| compound | space group | system | functional | result |
|---|---|---|---|---|
| calcite-type zinc carbonate | - | - | DFT-PBE | highest zone-centre vibration of the computed cell 1370 cm⁻¹ |
| SnGe4STe4 | R3m, no. 160 | - | DFT (r2SCAN) | electron effective mass 0.12 electron masses |
| PbSrSi2O6 | P4/mmm, no. 123 | - | MACE-MPA-0 (machine-learned potential) | volume 10.3 Å³ per atom |
| PdRb2Te2 (100) surface | Immm, no. 71 | 6.0 Å thick | DFT (LDA) | work function 3.29 eV |
| GaAlP2 | P-4m2, no. 115 | - | DFT-PBE | highest zone-centre vibration of the computed cell 423.3 cm⁻¹; energy of mixing from AlP and GaP in the F-43m structure 2.972 meV/atom |
| Ge3Si3N8 | C2, no. 5 | neutral vacancy on the N sublattice (V(N)) (site 3 of 4), 28 atoms/cell | DFT (r2SCAN) | mean outward shift of the defect site's first shell of neighbours -0.039 Å; largest shift of a host atom 0.280 Å |
| Ga3AlSb4 | P-43m, no. 215 | - | PET-OMat-S (machine-learned potential) | volume 30.1 Å³ per atom |
| GaIn5Se6 | Cm, no. 8 | 2D sheet, layer number N = 1 | PBE+D3(BJ) | calculated band gap 1.63 eV |